First-principles data

Within HSE06 + one-dimensional multiphonon theory, the nitrogen interstitial in monoclinic HfO2 (spin magnetic moments of 1 and 0 μB in charge states -2 and -3, respectively) (remark: one charge is never the lowest (negative U); the same atoms are lower as another defect; the carrier changes its orbital on the way; the host also self-traps holes; from an extrapolated curve; other routes probably dominate; such values missed their lab check badly, and real capture can be far faster) is found to have a direct multiphonon capture cross-section at 300 K (hole capture at charge -3) of 2.8e-18 cm², a direct multiphonon capture cross-section at 150 K (hole capture at charge -3) of 9.7e-19 cm², a direct multiphonon capture cross-section at 450 K (hole capture at charge -3) of 8.2e-18 cm², a direct multiphonon capture coefficient at 300 K (hole capture at charge -3) of 1.9e-11 cm³/s and an activation energy of the capture cross-section near 300 K (hole capture at charge -3) of 0.06 eV.